DFT results

AgAl₅TaTi [P4/mmm, #123]
functional: DFT-PBEsol
density of electronic states g(E) within roughly 0.2 eV on either side of the Fermi level: 0.736 states/eV per atom
Hill-averaged shear modulus GH: 67.54 GPa
polycrystalline Young's modulus (Hill): 171.3 GPa
elastic tensor component C11: 191.5 GPa
elastic tensor component C12: 121.5 GPa
elastic tensor component C13: 70.11 GPa

NbRu₇ [P6̄m2, #187]
functional: DFT-r2SCAN
density of electronic states g(E) within roughly 0.2 eV on either side of the Fermi level: 0.842 states/eV per atom

BiCdCs [P4/nmm, #129]
functional: HSE12s
density of electronic states g(E) within roughly 0.2 eV on either side of the Fermi level: 0.068 states/eV per atom

InLaSi [Pmmm, #47]
functional: DFT-PBEsol
density of electronic states g(E) within roughly 0.2 eV on either side of the Fermi level: 0.347 states/eV per atom
directionally averaged bare plasma frequency: 2.864 eV
orientation-averaged ρλ product: 33.36 10⁻¹⁶ Ω m²